Relaxed structures from a DFT study of one triplet O2 molecule in amorphous CaMgSi2O6

They can include metastable forms, forms that only their symmetry keeps from distorting, and reference structures, such as a clean host or a free molecule. Many lattices were held, and may come from another functional. Learned potentials proposed many of the starting structures, and made any amorphous part.

A cell of the film with one added O2 (11 Ca, 11 Mg, 68 O and 22 Si atoms, net moment 2 μB), relaxed in r2SCAN+rVV10:
112
Lattice="11.088 0.1315 -0.0859 0.1292 11.3182 0.2728 -0.0881 0.2735 10.9862" pbc="T T T"
Ca 3.638 3.971 0.116
O 11.139 6.581 0.156
O 2.736 0.306 0.298
O 8.584 7.164 0.541
Ca 7.076 5.286 0.633
O 5.086 7.931 0.782
O 1.996 9.014 0.859
O 5.487 10.545 0.939
O 9.315 4.787 0.996
Mg 1.883 6.362 1.078
O 9.764 9.393 1.115
O 1.654 4.403 1.241
Si 9.886 6.308 1.198
O 6.739 2.802 1.278
O 9.151 0.748 1.513
Mg 4.09 0.918 1.507
O 5.01 5.102 1.671
Si 5.313 9.14 1.864
O 8.269 11.432 2.081
O 3.025 2.464 2.352
Si 2.377 8.878 2.499
Si 1.765 3.474 2.568
O 3.891 9.464 2.57
O 0.328 2.597 2.714
O 10.259 6.438 2.743
O 2.182 7.303 2.736
O 5.541 0.978 2.829
Si 6.486 2.279 2.846
O 6.453 8.932 2.934
Ca 10.297 10 3.071
Si 5.584 4.979 3.167
O 7.181 5.342 3.209
Ca 9.236 4.218 3.279
O 7.96 2.29 3.45
O 1.424 9.801 3.366
O 5.522 3.386 3.609
O 1.722 4.463 3.848
O 10.587 0.536 4.082
Si 0.186 1.869 4.212
O 4.851 5.841 4.349
Ca 3.958 1.666 4.403
Ca 0.786 6.612 4.387
Mg 6.882 9.463 4.712
Mg 8.651 1.05 4.762
O 1.624 1.78 4.936
O 10.146 2.834 4.941
O 10.646 8.618 4.91
O 8.629 10.369 4.872
O 3.568 10.842 5.055
O 3.859 8.13 5.197
Ca 7.345 5.996 5.515
Ca 1.357 10.615 5.458
Mg 2.233 3.914 5.581
Si 4.17 6.565 5.649
O 6.785 1.285 5.71
Si 9.346 9.117 5.704
O 8.037 8.16 5.863
Si 4.088 9.592 5.871
O 3.922 3.157 6.061
O 9.475 5.297 6.134
O 2.731 5.919 6.069
O 5.638 9.77 6.304
O 6.612 4.115 6.57
Si 6.941 2.561 6.713
Mg 10.111 3.492 6.733
O 5.324 6.62 6.798
O 1.095 3.655 7.14
O 10.03 9.729 7.102
O 3.062 9.623 7.183
O 8.441 2.381 7.316
Mg 6.197 11.346 7.452
Si 4.305 3.036 7.593
Si 9.432 5.774 7.719
O 5.656 2.074 7.768
O 7.918 6.293 8.048
O 10.736 6.67 8.029
Ca 6.56 8.167 7.996
O 7.627 10.206 8.028
O 3.071 2.04 8.227
Mg 6.097 5.234 8.295
Ca 2.039 5.817 8.27
Si 1.579 2.779 8.408
Si 9.153 10.16 8.395
O 4.281 4.363 8.49
O 0.568 1.523 8.588
O 9.737 4.395 8.593
Si 2.873 9.108 8.707
O 1.683 8.081 8.844
O 9.657 11.549 8.986
Mg 8.517 3.008 9.152
O 4.277 8.445 9.208
O 5.39 11.039 9.304
Mg 11.036 7.863 9.447
Mg 3.729 0.796 9.613
Si 10.583 1.058 9.594
O 1.712 3.796 9.638
O 9.437 8.985 9.551
O 2.542 10.475 9.555
O 6.834 3.727 9.836
O 5.793 6.518 9.877
O 9.868 2.263 10.331
O 7.026 1.107 10.404
Si 4.54 7.355 10.454
O 3.174 6.5 10.636
Si 6.35 10.982 10.594
Ca 10.896 4.24 10.724
O 7.303 9.681 10.694
O 4.682 2.206 10.772
Si 6.271 2.529 10.778
O 0.351 11.175 10.906
Si 8.72 9.003 11.089
Si 1.869 10.695 11.063

A cell of the film with one added O2 (11 Ca, 11 Mg, 68 O and 22 Si atoms, net moment 2 μB), relaxed in r2SCAN+rVV10:
112
Lattice="11.088 0.1315 -0.0859 0.1292 11.3182 0.2728 -0.0881 0.2735 10.9862" pbc="T T T"
Ca 3.663 3.909 0.133
O 2.675 0.28 0.269
O 0.144 6.61 0.396
Ca 7.095 5.24 0.577
O 8.725 7.366 0.648
O 9.325 4.893 0.831
O 1.925 8.954 0.775
O 5.388 10.51 0.824
O 5.021 7.881 0.867
O 9.204 9.995 1.119
O 1.641 4.33 1.204
Mg 1.933 6.289 1.185
Si 9.941 6.355 1.227
O 6.805 2.598 1.311
Mg 4.061 0.813 1.514
O 5.067 4.969 1.693
Si 5.174 9.184 1.849
O 3.082 2.413 2.339
Si 2.225 8.923 2.436
Si 1.798 3.414 2.535
O 3.722 9.564 2.467
O 0.402 2.484 2.71
O 10.277 6.241 2.787
O 2.083 7.366 2.795
O 5.616 0.753 2.897
Si 6.564 2.083 2.87
Ca 9.278 3.975 2.982
O 6.238 9.211 2.999
Ca 10.115 10.317 3.05
Si 5.66 4.814 3.183
O 7.269 5.099 3.174
O 8.697 8.307 3.176
O 1.244 9.905 3.202
O 8.051 1.981 3.441
O 5.595 3.205 3.603
O 7.877 7.508 3.597
O 1.787 4.428 3.805
O 10.613 0.585 4.276
Si 0.264 1.895 4.262
Ca 3.959 1.621 4.445
O 4.949 5.718 4.355
Ca 0.69 6.592 4.437
Mg 6.568 10.504 4.407
O 10.226 2.984 4.845
Mg 8.779 1.12 5.036
O 1.695 1.818 4.98
O 10.665 8.831 4.977
O 8.514 10.462 4.975
O 3.558 10.745 4.975
O 3.931 8.054 5.172
Ca 1.312 10.452 5.421
Ca 7.514 6.056 5.54
O 6.43 1.253 5.552
Mg 2.271 3.905 5.571
Si 4.264 6.499 5.638
Si 9.335 9.267 5.811
Si 4.133 9.528 5.824
O 3.972 3.156 6.072
O 2.82 5.867 6.091
O 5.669 9.827 6.233
O 9.646 5.457 6.268
O 8.304 8.145 6.279
Si 6.843 2.522 6.52
O 6.703 4.107 6.482
Mg 10.139 3.554 6.636
O 5.42 6.598 6.791
O 8.402 2.143 6.9
O 1.099 3.598 7.128
O 3.114 9.565 7.15
O 10.079 10.043 7.146
Mg 6.116 11.348 7.437
Si 4.335 3.026 7.609
O 5.716 2.096 7.756
Si 9.414 5.654 7.887
Ca 6.702 8.218 7.944
O 7.648 10.391 8.084
O 3.103 2.035 8.227
O 7.919 6.2 8.201
Mg 6.135 5.229 8.291
Ca 2.174 5.811 8.337
Si 1.608 2.775 8.419
O 9.565 4.098 8.459
O 4.336 4.352 8.504
Si 9.178 10.387 8.451
O 10.701 6.335 8.604
O 1.635 8.062 8.738
Si 2.853 9.079 8.672
O 9.444 0.506 8.809
O 0.64 1.527 8.763
Mg 8.473 2.59 9.014
O 5.29 11.025 9.221
O 4.225 8.417 9.258
O 2.479 10.449 9.506
Mg 3.683 0.775 9.621
O 1.776 3.838 9.603
Mg 11.054 7.925 9.558
O 9.508 9.214 9.628
Si 10.609 1.14 9.762
O 6.911 3.578 9.848
O 5.766 6.483 9.926
O 7.018 0.969 10.354
Ca 10.846 4.433 10.444
O 9.896 2.341 10.496
Si 4.52 7.333 10.493
O 7.118 9.492 10.514
Si 6.273 10.885 10.486
O 3.161 6.459 10.674
O 4.705 2.138 10.797
Si 6.31 2.408 10.788
O 0.285 11.1 10.935
Si 1.826 10.659 11.021
Si 8.62 9.193 11.104

A cell of the film with one added O2 (11 Ca, 11 Mg, 68 O and 22 Si atoms, net moment 2 μB), relaxed in r2SCAN+rVV10:
112
Lattice="11.088 0.1315 -0.0859 0.1292 11.3182 0.2728 -0.0881 0.2735 10.9862" pbc="T T T"
Ca 3.669 3.988 0.155
O 11.147 6.747 0.207
O 2.722 0.241 0.343
Ca 7.088 5.3 0.624
O 8.614 7.307 0.652
O 5.101 7.864 0.842
O 2.112 8.889 0.766
O 9.34 4.878 0.947
O 5.469 10.479 0.911
Mg 1.898 6.404 1.026
O 9.13 9.916 1.119
O 6.708 2.793 1.221
O 1.655 4.461 1.237
Si 9.907 6.389 1.217
Mg 4.079 0.929 1.485
O 5.05 5.084 1.699
Si 5.323 9.108 1.885
O 3.04 2.519 2.31
Si 2.402 8.819 2.429
O 0.314 2.667 2.622
Si 1.776 3.525 2.555
O 3.896 9.419 2.591
O 2.196 7.264 2.739
O 5.54 0.942 2.775
Si 6.515 2.217 2.773
O 10.251 6.483 2.773
O 6.463 8.92 2.96
Ca 10.195 10.045 2.958
O 1.357 9.792 3.116
Ca 9.237 4.177 3.185
Si 5.63 4.94 3.191
O 7.226 5.318 3.223
O 8.025 2.164 3.276
O 5.604 3.335 3.602
O 10.596 0.547 3.886
O 1.708 4.468 3.869
Si 0.178 1.879 4.089
Ca 3.997 1.662 4.38
O 4.892 5.788 4.382
Ca 0.807 6.604 4.396
Mg 8.66 1.061 4.707
Mg 6.933 9.453 4.724
O 1.633 1.789 4.775
O 10.132 2.81 4.863
O 10.734 8.723 4.918
O 8.671 10.393 4.909
O 3.61 10.804 5.031
O 3.869 8.096 5.212
Ca 1.39 10.537 5.175
Ca 7.407 6.003 5.528
O 6.753 1.316 5.629
Mg 2.158 3.823 5.604
Si 4.198 6.529 5.672
Si 9.409 9.145 5.732
O 8.115 8.16 5.855
Si 4.124 9.563 5.877
O 3.873 3.112 6.069
O 2.757 5.877 6.094
O 9.512 5.268 6.192
O 5.68 9.75 6.3
O 6.642 4.119 6.542
O 11.002 0.893 6.645
Si 6.926 2.558 6.673
Mg 10.072 3.43 6.695
O 5.36 6.631 6.816
O 1.003 3.435 7.162
O 3.129 9.612 7.2
O 10.027 9.671 7.19
O 8.42 2.316 7.278
Mg 6.173 11.368 7.42
O 1.021 11.473 7.438
Si 4.288 3.034 7.599
O 5.643 2.068 7.724
Si 9.456 5.696 7.791
Ca 6.616 8.195 8.046
O 7.67 10.347 8.045
O 7.954 6.272 8.097
O 10.758 6.577 8.146
O 3.047 2.094 8.302
Mg 6.131 5.222 8.291
Ca 2.134 5.902 8.324
Si 1.571 2.845 8.548
O 4.318 4.376 8.466
Si 9.184 10.241 8.452
O 9.716 4.279 8.628
Si 2.873 9.132 8.719
O 1.669 8.115 8.838
O 9.795 11.602 9.047
O 0.674 1.673 9.208
Mg 8.513 2.854 9.158
O 5.292 11.057 9.247
O 4.268 8.477 9.266
Mg 11.003 7.91 9.436
O 2.47 10.499 9.549
Mg 3.654 0.791 9.623
O 1.749 4.024 9.613
O 9.432 9.09 9.652
O 6.835 3.653 9.784
Si 10.548 1.03 9.91
O 5.814 6.527 9.877
O 6.979 1.02 10.381
Si 4.562 7.36 10.47
O 7.08 9.501 10.463
Si 6.263 10.916 10.522
O 9.692 2.176 10.591
O 3.205 6.49 10.62
Si 6.255 2.471 10.735
O 4.656 2.178 10.751
Ca 10.884 4.159 10.751
Si 8.538 9.125 11.101
Si 1.863 10.633 11.095
O 0.303 11.043 11.127

A cell of the film with one added O2 (11 Ca, 11 Mg, 68 O and 22 Si atoms, net moment 2 μB), relaxed in r2SCAN+rVV10:
112
Lattice="11.088 0.1315 -0.0859 0.1292 11.3182 0.2728 -0.0881 0.2735 10.9862" pbc="T T T"
Ca 3.623 3.893 0.103
O 2.667 0.284 0.196
O 0.119 6.603 0.336
Ca 7.059 5.226 0.545
O 8.699 7.354 0.62
O 9.293 4.879 0.735
O 1.911 8.964 0.733
O 4.984 7.864 0.832
O 5.399 10.462 0.825
O 1.588 4.335 1.143
Mg 1.905 6.292 1.139
O 9.164 10.002 1.054
O 6.793 2.678 1.219
Si 9.921 6.326 1.161
Mg 4.032 0.849 1.43
O 5.027 4.975 1.652
Si 5.149 9.145 1.848
O 3.049 2.435 2.252
Si 2.189 8.935 2.399
Si 1.76 3.415 2.471
O 3.699 9.544 2.456
O 5.513 0.836 2.712
O 0.371 2.472 2.652
O 10.276 6.172 2.711
Si 6.53 2.073 2.762
O 2.031 7.378 2.75
Ca 9.242 3.939 2.877
Ca 10.092 10.478 2.939
O 6.208 9.026 3.003
Si 5.643 4.811 3.13
O 7.249 5.121 3.107
O 8.833 8.371 3.101
O 1.203 9.938 3.139
O 8.035 1.951 3.304
O 8.096 7.437 3.391
O 5.617 3.215 3.563
O 1.772 4.428 3.74
Si 0.232 1.936 4.23
O 10.566 0.637 4.288
O 4.955 5.721 4.318
Ca 4 1.582 4.357
Ca 0.678 6.528 4.382
Mg 6.861 9.544 4.719
O 10.222 3.083 4.767
Mg 8.622 1.094 4.949
O 1.681 1.842 4.916
O 8.613 10.441 4.909
O 10.709 8.73 4.96
O 3.504 10.746 4.976
O 3.922 8.051 5.114
Ca 7.47 6.017 5.446
Ca 1.281 10.475 5.365
O 6.5 1.29 5.529
Mg 2.264 3.867 5.496
Si 4.241 6.492 5.59
Si 9.378 9.21 5.731
Si 4.073 9.518 5.798
O 3.977 3.142 5.996
O 2.798 5.855 6.027
O 8.086 8.238 5.954
O 9.61 5.509 6.204
O 5.605 9.758 6.279
Si 6.851 2.546 6.514
O 6.695 4.13 6.483
Mg 10.102 3.588 6.573
O 5.391 6.602 6.749
O 8.418 2.193 6.893
O 1.079 3.609 7.067
O 3.05 9.521 7.109
O 10.055 9.848 7.138
Mg 6.111 11.358 7.382
Si 4.317 3.028 7.539
O 5.695 2.095 7.713
Si 9.396 5.701 7.824
Ca 6.589 8.201 7.986
O 7.632 10.338 7.988
O 3.083 2.03 8.147
O 7.91 6.286 8.121
Mg 6.125 5.223 8.243
Si 1.588 2.765 8.344
Ca 2.151 5.793 8.274
O 9.538 4.154 8.404
O 4.309 4.356 8.431
Si 9.15 10.314 8.402
O 10.696 6.368 8.52
Si 2.832 9.059 8.641
O 9.452 0.438 8.706
O 0.623 1.505 8.664
O 1.631 8.033 8.734
Mg 8.468 2.64 8.953
O 4.216 8.413 9.218
O 5.289 11.021 9.192
Mg 3.669 0.781 9.543
O 1.754 3.81 9.544
Mg 11.041 7.925 9.516
O 2.462 10.442 9.452
O 9.477 9.174 9.6
Si 10.591 1.113 9.657
O 6.887 3.581 9.753
O 5.754 6.491 9.874
O 6.997 0.965 10.331
O 9.876 2.32 10.38
Ca 10.834 4.423 10.379
Si 4.496 7.321 10.459
O 7.098 9.48 10.45
Si 6.253 10.877 10.475
O 3.143 6.443 10.63
O 4.688 2.143 10.713
Si 6.292 2.421 10.717
O 0.272 11.105 10.877
Si 1.813 10.661 10.966
Si 8.589 9.173 11.064

A cell of the film with one added O2 (11 Ca, 11 Mg, 68 O and 22 Si atoms, net moment 2 μB), relaxed in r2SCAN+rVV10:
112
Lattice="11.088 0.1315 -0.0859 0.1292 11.3182 0.2728 -0.0881 0.2735 10.9862" pbc="T T T"
Ca 3.564 3.883 0.121
O 2.738 0.269 0.266
O 0.16 6.578 0.423
Si 8.976 9.398 0.403
Ca 6.937 5.059 0.649
O 5.088 7.852 0.78
O 9.183 5.249 0.902
O 1.929 8.996 0.855
O 5.442 10.476 0.924
O 1.575 4.317 1.206
Mg 1.933 6.252 1.234
O 9.283 10.684 1.22
O 6.75 2.741 1.257
O 9.303 8.077 1.32
Si 10.013 6.572 1.417
Mg 4.082 0.861 1.479
O 4.918 4.989 1.722
Si 5.274 9.081 1.867
O 3.031 2.404 2.302
Si 1.751 3.393 2.529
Si 2.298 8.886 2.502
O 3.836 9.41 2.543
O 0.337 2.497 2.691
O 5.551 0.872 2.767
Si 6.517 2.149 2.816
O 2.094 7.328 2.823
O 10.361 6.228 2.937
Ca 9.251 4.103 3.049
O 6.393 8.892 2.97
Ca 10.187 10.141 3.114
Si 5.558 4.86 3.195
O 7.157 5.237 3.176
O 1.345 9.869 3.307
O 8.004 2.122 3.386
O 5.565 3.26 3.609
O 1.783 4.394 3.803
O 10.545 0.549 4.22
Si 0.184 1.862 4.219
Ca 3.996 1.583 4.384
O 4.838 5.738 4.366
Ca 0.782 6.557 4.549
Mg 6.887 9.476 4.72
O 10.174 2.951 4.839
Mg 8.623 1.085 4.9
O 1.626 1.75 4.935
O 10.675 8.71 5.033
O 8.603 10.406 5.003
O 3.575 10.763 5.041
O 3.859 8.064 5.193
Ca 1.35 10.575 5.449
Ca 7.429 5.968 5.465
O 6.522 1.22 5.598
Mg 2.21 3.81 5.551
Si 4.16 6.496 5.645
Si 9.359 9.176 5.834
O 8.07 8.173 5.944
Si 4.089 9.522 5.872
O 3.902 3.069 6.046
O 2.716 5.859 6.077
O 9.64 5.416 6.164
O 5.639 9.701 6.33
O 6.578 4.071 6.451
Si 6.817 2.505 6.56
Mg 10.107 3.503 6.636
O 5.309 6.574 6.793
O 8.375 2.222 6.993
O 1.064 3.591 7.121
O 3.064 9.57 7.182
O 10.025 9.778 7.271
Mg 6.181 11.289 7.469
Si 4.258 2.97 7.584
O 5.644 2.052 7.76
Si 9.37 5.666 7.764
O 7.803 6.116 7.884
Ca 6.578 8.132 7.917
Mg 6.042 5.149 8.226
O 7.665 10.225 8.157
O 3.031 2.013 8.254
Ca 2.145 5.788 8.329
Si 1.542 2.78 8.431
O 4.228 4.318 8.446
O 9.569 4.179 8.456
O 10.543 6.505 8.493
Si 9.191 10.341 8.556
O 0.57 1.53 8.717
Si 2.83 9.046 8.697
O 9.422 0.523 8.785
O 1.619 8.029 8.775
Mg 8.47 2.662 9.01
O 4.219 8.36 9.221
O 5.372 10.97 9.308
O 2.493 10.413 9.543
Mg 3.713 0.738 9.594
O 1.658 3.858 9.61
Mg 11.033 7.948 9.613
O 8.342 7.432 9.703
Si 10.573 1.175 9.767
O 6.87 3.627 9.782
O 5.619 6.311 9.873
O 9.715 9.448 9.889
O 7.012 1.059 10.372
O 9.875 2.414 10.457
Ca 10.739 4.559 10.519
Si 4.473 7.273 10.471
Si 6.335 10.934 10.604
O 4.68 2.164 10.75
Si 6.273 2.471 10.747
O 3.093 6.457 10.687
O 7.629 7.31 10.705
O 7.368 9.711 10.773
O 0.337 11.191 10.945
Si 1.845 10.675 11.055

A cell of the film with one added O2 (11 Ca, 11 Mg, 68 O and 22 Si atoms, net moment 2 μB), relaxed in r2SCAN+rVV10:
112
Lattice="10.9165 -0.1221 -0.0619 -0.1246 11.3665 -0.1936 -0.0607 -0.1931 11.0046" pbc="T T T"
Mg 10.273 2.591 0.049
O 2.225 9.873 -0.036
Mg 2.45 7.932 0.223
O 8.189 8.443 0.229
O 9.124 5.887 0.367
Ca 9.714 10.256 0.475
O 9.044 1.167 0.8
O 3.719 0.673 0.918
Si 7.468 0.904 0.989
Ca 2.468 2.733 0.997
O 4.552 3.644 1.115
Si 8.485 7.124 1.13
Ca 5.976 8.665 1.142
Si 2.527 10.886 1.175
O 4.072 7.093 1.433
Ca 0.264 5.822 1.552
O 7.061 10.928 1.644
O 6.589 2.011 1.801
O 10.723 3.454 1.826
O 1.233 0.223 1.907
O 7.149 6.89 1.978
O 1.631 7.594 1.955
O 9.749 7.418 2.199
Si 5.54 3.19 2.252
O 3.167 10.151 2.468
Si 2.959 6.914 2.618
O 9.786 9.995 2.815
Ca 5.153 0.024 2.899
O 6.433 4.396 2.887
O 2.572 5.424 3.066
O 2.042 2.313 3.238
Si 10.253 3.008 3.308
Si 1.174 0.968 3.412
Si 9.931 8.514 3.386
O 5.843 8.969 3.351
O 10.506 1.375 3.522
O 4.795 2.428 3.526
O 8.637 3.148 3.542
Mg 7.024 7.1 3.876
O 3.362 7.92 3.906
Mg 1.925 9.451 3.945
Ca 8.521 0.25 3.97
Si 7.469 4.132 4.126
Mg 2.082 3.99 4.218
O 8.617 8.223 4.371
O 0.306 8.304 4.351
Si 4.73 8.649 4.449
O 1.587 0.002 4.615
O 0.088 3.9 4.579
O 6.34 0.739 4.745
O 7.954 5.515 4.774
Si 5.491 2.11 5.009
O 6.579 3.305 5.212
O 5.459 7.363 5.241
O 4.54 9.938 5.388
O 8.083 10.349 5.818
Si 8.627 8.828 5.907
O 1.961 9.175 5.946
O 0.962 6.524 6.043
O 4.373 1.893 6.121
O 2.457 4.223 6.111
Mg 6.162 10.856 6.067
O 8.951 1.916 6.225
Si 0.73 8.203 6.206
Mg 10.629 3.252 6.381
O 10.171 8.923 6.422
Ca 2.79 11.128 6.464
Si 5.058 6.826 6.733
Si 2.115 5.651 6.805
Mg 8.266 5.896 6.752
O 3.497 6.495 6.832
O 7.782 7.799 6.763
O 6.038 5.531 6.893
Ca 9.976 0.017 7.384
Mg 3.502 3.064 7.437
Si 8.263 2.696 7.463
O 9.06 4.147 7.494
O 0.559 2.202 7.676
O 6.724 3.123 7.794
O 5.354 7.96 7.85
O 0.934 8.028 7.966
O 6.275 0.153 8.061
Si 6.044 4.541 8.241
O 1.591 5.115 8.259
O 1.086 -0.145 8.369
O 9.465 6.72 8.546
O 3.451 9.803 8.464
O 2.991 1.597 8.65
O 8.526 1.616 8.718
O 4.54 4.236 8.675
Si 1.369 1.408 8.837
Ca 7.543 8.315 9.034
O 8.406 10.461 8.957
Si 7.509 0.325 9.076
Si 10.771 7.498 9.077
Si 4.378 8.599 9.052
Mg 1.531 9.655 9.084
O 6.954 5.419 9.243
Mg 8.942 5.086 9.538
O 3.595 7.375 9.743
Ca 4.546 0.202 9.786
Si 1.07 5.02 9.789
O 10.621 4.069 9.932
O 10.639 8.874 9.869
O 5.489 9.266 10.038
O 0.729 6.626 10.193
O 0.908 1.672 10.37
O 6.736 0.679 10.491
O 6.858 3.419 10.799
O 8.09 3.41 10.832
Ca 4.348 5.291 10.779
O 2.152 4.623 10.903

A cell of the film with one added O2 (11 Ca, 11 Mg, 68 O and 22 Si atoms, net moment 2 μB), relaxed in r2SCAN+rVV10:
112
Lattice="10.9165 -0.1221 -0.0619 -0.1246 11.3665 -0.1936 -0.0607 -0.1931 11.0046" pbc="T T T"
O 2.193 9.838 -0.182
Mg 10.164 2.739 0.004
Mg 2.515 7.915 0.184
O 8.168 8.331 0.2
Ca 9.579 10.225 0.377
O 8.92 5.717 0.577
O 9.069 1.109 0.678
Ca 2.683 2.834 0.726
Si 7.47 1.052 0.797
O 3.68 0.656 0.866
Si 2.491 10.837 1.043
O 4.717 3.837 1.146
Si 8.391 7.066 1.194
Ca 5.962 8.758 1.153
O 4.105 7.159 1.389
Ca 0.204 5.782 1.481
O 6.921 11.093 1.46
O 6.782 2.262 1.636
O 1.181 0.117 1.757
O 10.483 3.524 1.87
O 1.638 7.54 1.907
O 7.055 6.983 2.068
O 9.724 7.376 2.167
Si 5.703 3.313 2.253
O 3.145 10.061 2.297
Si 2.988 6.906 2.564
O 9.599 9.937 2.721
Ca 5.037 0.069 2.827
O 2.044 2.359 2.926
O 2.676 5.413 3.041
O 6.599 4.423 3.086
Si 1.224 0.99 3.175
O 10.55 1.292 3.347
Si 10.237 2.921 3.331
Si 9.835 8.487 3.334
O 5.747 9.274 3.289
O 4.914 2.466 3.468
Ca 8.392 0.169 3.731
O 8.65 2.845 3.821
Mg 1.937 9.46 3.83
Mg 7.097 6.692 3.934
O 3.378 7.925 3.857
Mg 2.132 3.941 4.105
Si 7.562 3.947 4.341
O 8.545 8.084 4.32
O 0.25 8.388 4.267
O 1.81 0.089 4.372
Si 4.747 8.675 4.37
O 0.158 3.761 4.574
O 6.256 0.69 4.743
O 8.154 5.316 4.921
Si 5.44 2.081 5.021
O 5.55 7.365 5.103
O 6.569 3.196 5.365
O 4.464 9.834 5.439
O 10.725 0.162 5.792
O 7.975 10.176 5.84
O 10.124 1.241 5.95
O 0.972 6.574 5.892
Si 8.511 8.662 5.857
O 1.821 9.311 5.858
O 2.362 4.296 6.044
Mg 6.103 10.74 5.999
O 4.232 1.933 6.058
Si 0.679 8.225 6.07
O 10.063 8.742 6.379
Ca 2.821 11.166 6.388
Mg 0.177 3.622 6.549
O 3.532 6.573 6.649
Si 5.118 6.831 6.61
Si 2.144 5.761 6.699
O 6.012 5.491 6.832
O 7.781 7.583 6.758
Mg 8.447 5.719 6.853
O 9.226 3.794 7.272
Mg 3.313 3.049 7.492
O 1.197 2.466 7.66
O 0.934 8.035 7.838
O 5.371 7.953 7.752
Ca 9.836 10.625 7.759
O 6.044 -0.039 7.997
O 6.763 3.191 7.965
O 8.425 1.174 8.081
Si 5.981 4.583 8.243
O 1.549 5.304 8.167
Si 8.323 2.821 8.255
O 3.457 9.762 8.349
O 1.158 -0.034 8.389
O 4.458 4.296 8.611
O 9.51 6.564 8.56
Si 7.334 0.187 8.905
Si 1.515 1.486 8.917
Si 10.756 7.528 8.945
Si 4.365 8.557 8.948
Mg 1.605 9.635 8.943
O 3.151 1.613 8.973
Ca 7.411 8.063 9.039
O 8.104 10.278 9.091
O 6.857 5.518 9.259
O 10.467 9.018 9.502
O 3.574 7.336 9.622
Ca 4.553 0.079 9.809
O 8.631 3.091 9.79
Mg 8.916 5.027 9.792
Si 1.223 5.257 9.768
O 5.437 9.184 10.001
O 0.796 6.87 10.145
O -0.099 4.483 10.193
O 6.727 0.86 10.291
O 0.843 1.81 10.344
Ca 4.555 5.416 10.733
O 2.371 4.852 10.8

A cell of the film with one added O2 (11 Ca, 11 Mg, 68 O and 22 Si atoms, net moment 2 μB), relaxed in r2SCAN+rVV10:
112
Lattice="10.9165 -0.1221 -0.0619 -0.1246 11.3665 -0.1936 -0.0607 -0.1931 11.0046" pbc="T T T"
O 2.157 4.801 -0.058
Mg 10.455 2.569 0.032
O 2.212 9.904 -0.038
Mg 2.347 7.949 0.22
O 8.112 8.423 0.266
O 9.031 5.82 0.456
Ca 9.708 10.233 0.546
O 9.209 1.156 0.567
O 3.802 0.656 0.926
Si 7.631 1.074 0.87
Ca 2.577 2.759 1.081
O 4.619 3.764 1.077
Ca 5.793 8.48 1.145
O 6.947 2.484 1.23
Si 8.418 7.101 1.171
Si 2.578 10.896 1.176
O 3.93 7.04 1.424
Ca 0.216 5.835 1.634
O 10.79 3.424 1.827
O 1.327 0.296 1.927
O 7.318 -0.044 1.99
Si 5.786 3.272 2.019
O 7.085 6.899 2.035
O 1.542 7.759 1.983
O 9.687 7.424 2.228
O 3.193 10.113 2.455
Si 2.814 6.96 2.614
O 6.626 4.43 2.794
Ca 5.223 -0.079 2.917
O 9.817 9.998 2.855
O 2.237 5.508 3.005
O 5.158 2.299 3.224
O 2.146 2.348 3.332
Si 10.297 2.986 3.299
O 5.794 8.935 3.342
Si 1.27 0.996 3.448
Si 9.913 8.511 3.417
O 10.595 1.371 3.536
O 8.68 3.067 3.523
O 4.712 5.477 3.767
Mg 7.034 7.096 3.93
O 3.332 7.879 3.931
Mg 1.892 9.431 3.933
Ca 8.569 0.321 4.027
Si 7.566 4.127 4.082
Mg 2.011 4.062 4.25
O 8.596 8.239 4.402
O 0.278 8.272 4.388
Si 4.7 8.623 4.471
O 1.647 -0.013 4.625
O 0.052 3.929 4.574
O 4.329 4.704 4.643
O 6.383 0.709 4.767
Si 5.566 2.113 4.846
O 8.016 5.504 4.774
O 6.624 3.315 5.126
O 5.465 7.394 5.324
O 4.527 9.933 5.379
O 4.328 1.994 5.837
O 8.077 10.358 5.829
Si 8.616 8.842 5.941
O 1.947 9.146 5.97
O 0.946 6.523 6.087
Mg 6.161 10.835 6.056
O 8.989 1.917 6.185
O 2.25 4.182 6.188
Si 0.701 8.195 6.232
Mg 10.685 3.282 6.399
O 10.162 8.937 6.443
Ca 2.799 11.094 6.462
Mg 8.278 5.885 6.76
O 3.514 6.393 6.843
Si 5.069 6.796 6.8
O 7.785 7.797 6.793
Si 2.069 5.639 6.877
O 6.113 5.551 7.017
Mg 3.498 3.001 7.285
Ca 9.995 0.036 7.369
Si 8.257 2.676 7.412
O 9.028 4.135 7.494
O 0.558 2.196 7.701
O 6.684 3.041 7.671
O 5.33 7.928 7.922
O 6.231 0.126 8.041
O 0.865 8.007 8.012
Si 6.015 4.405 8.263
O 1.549 5.17 8.341
O 1.066 -0.153 8.397
O 3.045 1.499 8.464
O 3.424 9.786 8.472
O 4.469 4.152 8.566
O 9.38 6.689 8.638
O 8.493 1.602 8.67
Si 1.436 1.396 8.804
O 8.412 10.422 8.804
Si 7.511 0.285 9.008
Si 10.703 7.477 9.132
Ca 7.525 8.362 9.061
Si 4.332 8.592 9.088
Mg 1.492 9.645 9.097
O 6.842 5.08 9.46
Mg 8.835 5.026 9.637
Ca 4.569 0.183 9.78
Si 1.005 5.009 9.85
O 3.524 7.374 9.761
O 10.554 4.05 9.95
O 10.598 8.858 9.924
O 5.434 9.241 10.092
O 0.653 6.613 10.267
O 1.125 1.734 10.356
O 6.798 0.52 10.462
Ca 4.279 5.275 10.663
